Simulation summary

Si9 Sn1 (space group R3m, rhombohedral) / r2SCAN meta-GGA / volume 21.4 Å³ per atom
B4 Fe3 Ni1 (space group Imm2, orthorhombic) / DFT (PBE) / theoretical band gap 0.00 eV
Ga1 Na3 O3 (space group C2/m, monoclinic) / DFT (PBEsol) / theoretical smallest direct gap 2.514 eV
HoCr2SiC (space group Cmcm) / DFT (PBE) / volume 13.9 Å³ per atom
Ba2ZnTeO6 (space group Fm-3m) / BLYP (remark: doubtful) / hole mass (harmonic mean over directions) 1.267 m_e
Pb1 Sb1 (space group P4/mmm, tetragonal) / MACE-MPA-0 (machine-learned potential) / volume 32.3 Å³ per atom
PbZrO3 (space group Amm2), +3% biaxial strain in the (100) plane, other dimensions held / PET-MAD-S 1.6 (machine-learned potential) / energy relative to the unstrained cell 22.02 meV/atom / mean in-plane stress, positive in tension 7.147 GPa
As1 Au1 K2 (space group Cmcm, orthorhombic) / DFT (PBE) (remark: doubtful) / hole mass (harmonic mean over directions) 1.466 m_e
wurtzite AlP (space group P63mc) / GFN1-xTB (tight binding) / volume 21.5 Å³ per atom
Co1 Ni3 Si4 (space group Pm, monoclinic), uniaxially strained by +1% along [010] / GFN1-xTB (tight binding) (remark: doubtful: it relaxed to a cell whose proportions differ from the given one's by over 8%) / volume 13.3 Å³ per atom
S8 V1 W3 (space group P-6m2, hexagonal) / DFT-LDA / density of states within about 0.4 eV of the Fermi level 0.208 states/eV per atom / largest spin moment on one atom 0.001 μB
tetragonal BaC2 (space group I4/mmm) / DFT (PBE) / lowest optical phonon at the zone centre (negative if imaginary) 148.5 cm⁻¹ / mean electronic relative permittivity 3.474